Calculated properties

Formula; Symmetry; Method; Result
Hg₂Mg₃STe₃Se; Pm; MACE-MPA-0 (machine-learned potential); "GH 14.22 GPa; VRH Young's modulus 37.69 GPa; highest zone-center phonon frequency of the computed cell 327.7 1/cm; Hg₂Mg₃SSe₄–Hg₂Mg₃STe₄ mixing energy (R3m endmembers as reference) -2.132 meV per atom; Poisson's ratio (Hill) 0.325; isotropic aggregate VP 3.314 km s⁻¹"
Ga₅NPAs₃; Imm2; MACE-MPA-0+D3(BJ) (machine-learned potential); "GH 32.96 GPa; VRH Young's modulus 87.07 GPa; Poisson's ratio (Hill) 0.321; Vickers hardness (empirical model) 4.976 GPa; isotropic aggregate VP 4.889 km s⁻¹; transverse elastic wave velocity in the polycrystal 2.511 km s⁻¹"
LaCoBN; P4/nmm; MACE-MPA-0 (machine-learned potential); "GH 63.18 GPa; VRH Young's modulus 165.3 GPa; single-crystal elastic constant C11 229.8 GPa; single-crystal elastic constant C12 124.7 GPa; single-crystal elastic constant C13 94.27 GPa; single-crystal elastic constant C33 212.6 GPa"
Ga₄Al₃P₇; I4̄m2; PET-OMat-S (machine-learned potential); "GH 48.68 GPa; VRH Young's modulus 120.8 GPa; single-crystal elastic constant C11 151.4 GPa; single-crystal elastic constant C12 26.99 GPa; single-crystal elastic constant C13 55.01 GPa; single-crystal elastic constant C33 122.8 GPa"
Al₅P₂As₂Sb; R3m; SevenNet-l3i5 (machine-learned potential); "GH 31.30 GPa; VRH Young's modulus 80.78 GPa; single-crystal elastic constant C11 111.8 GPa; single-crystal elastic constant C12 43.37 GPa; single-crystal elastic constant C13 37.96 GPa; single-crystal elastic constant C33 115.8 GPa"
Sn₆SiO₈; F4̄3m; MACE-MPA-0 (machine-learned potential); "GH 11.02 GPa; VRH Young's modulus 28.85 GPa; single-crystal elastic constant C11 32.31 GPa; single-crystal elastic constant C12 21.56 GPa; single-crystal elastic constant C44 17.76 GPa; Poisson's ratio (Hill) 0.309"
LaGaAl₃; I4mm; PET-OMAD-S (machine-learned potential); "GH 17.63 GPa; VRH Young's modulus 48.73 GPa; single-crystal elastic constant C11 83.51 GPa; single-crystal elastic constant C12 62.63 GPa; single-crystal elastic constant C13 55.47 GPa; single-crystal elastic constant C33 109.4 GPa"
BiAlTe₃; P2₁/m; PET-OMat-S (machine-learned potential); "GH 4.69 GPa; VRH Young's modulus 12.64 GPa; Poisson's ratio (Hill) 0.348; isotropic aggregate VP 1.964 km s⁻¹; transverse elastic wave velocity in the polycrystal 0.948 km s⁻¹; Debye characteristic temperature from elastic data 93.23 K"